Sc4Ir7Ge6 (Im-3m), r2SCAN-optimized geometry by LAK → v_F (Fermi-surface average) 3.40 ×10⁵ m/s
ScOsGe (P-62m), r2SCAN-optimized geometry by r2SCAN+SOC → v_F (Fermi-surface average) 4.70 ×10⁵ m/s
L12 ScPt3 (Pm-3m), r2SCAN structure by r2SCAN+SOC → v_F (Fermi-surface average) 4.74 ×10⁵ m/s
CsCl-type MgRh (Pm-3m), r2SCAN structure by LAK → v_F (Fermi-surface average) 8.22 ×10⁵ m/s
Ir5Sn7 (I4mm), r2SCAN-optimized geometry by r2SCAN+SOC → v_F (Fermi-surface average) 3.65 ×10⁵ m/s
antiperovskite Sc3InN (Pm-3m), r2SCAN structure by GGA-PBEsol → v_F (Fermi-surface average) 3.47 ×10⁵ m/s
BaIrIn4 (Pmma), r2SCAN structure, axes b < c < a by HSE → v_F (Fermi-surface average) 7.37 ×10⁵ m/s
B2 ScPt, r2SCAN-optimized geometry by LAK (remark: the lattice has imaginary phonons at 295 K in one or more functionals) → v_F (Fermi-surface average) 8.86 ×10⁵ m/s
Sc5Rh2In4 (Pbam), r2SCAN structure, axes c < a < b by GGA-PBEsol → v_F (Fermi-surface average) 3.89 ×10⁵ m/s
HfRe2 (P63/mmc), r2SCAN-optimized geometry by LAK → v_F (Fermi-surface average) 4.73 ×10⁵ m/s
SrPdSi (P213), r2SCAN-optimized geometry by GGA-PBEsol → v_F (Fermi-surface average) 5.16 ×10⁵ m/s
Hf3Te2 (I4/mmm), r2SCAN-optimized geometry by r2SCAN+SOC (remark: without dispersion, so weakly bound layers or chains may lie too far apart) → v_F (Fermi-surface average) 4.96 ×10⁵ m/s
Td-tantalum iridium telluride, r²SCAN geometry, a < b < c setting by HSE (remark: without dispersion, so weakly bound layers or chains may lie too far apart; its Fermi surface is small, so slight doping could change this greatly; this method found a gap on its coarse mesh, which may be false) → v_F (Fermi-surface average) 3.39 ×10⁵ m/s
KCu4Sb2 (R-3m), r2SCAN-optimized geometry by LAK → v_F (Fermi-surface average) 8.48 ×10⁵ m/s
1T-titanium diselenide, r2SCAN-optimized geometry by r²SCAN (remark: without dispersion, so weakly bound layers or chains may lie too far apart; it has a gap, or nearly one, in some functional, so may be no metal; the lattice has imaginary phonons at 295 K in one or more functionals) → v_F (Fermi-surface average) 4.06 ×10⁵ m/s
V2GeC (P63/mmc), r2SCAN structure by r2SCAN+SOC → v_F (Fermi-surface average) 4.02 ×10⁵ m/s
YRhGa (Pnma), r2SCAN structure, axes b < a < c by LAK → v_F (Fermi-surface average) 4.57 ×10⁵ m/s
3R-Nb2CS2, r2SCAN-optimized geometry by LAK (remark: without dispersion, so weakly bound layers or chains may lie too far apart) → v_F (Fermi-surface average) 5.93 ×10⁵ m/s
TaRhGe (Pnma), r2SCAN-relaxed structure, b < a < c by r2SCAN+SOC → v_F (Fermi-surface average) 2.68 ×10⁵ m/s
KSn2 (P63/mmc), r2SCAN-optimized geometry by LAK → v_F (Fermi-surface average) 9.00 ×10⁵ m/s
LuAgSn (P63mc), r2SCAN-optimized geometry by r2SCAN+SOC → v_F (Fermi-surface average) 6.16 ×10⁵ m/s
LuCuSb2 (P4/nmm), r2SCAN-optimized geometry by LAK → v_F (Fermi-surface average) 10.6 ×10⁵ m/s
Y3Pd2 (R-3), r2SCAN-optimized geometry by GGA-PBEsol (remark: a lower, magnetic state may exist) → v_F (Fermi-surface average) 1.84 ×10⁵ m/s
fcc lanthanum (Fm-3m), r2SCAN-optimized geometry by HSE (remark: the structure isn't fully relaxed; the lattice has imaginary phonons at 295 K in one or more functionals) → v_F (Fermi-surface average) 5.42 ×10⁵ m/s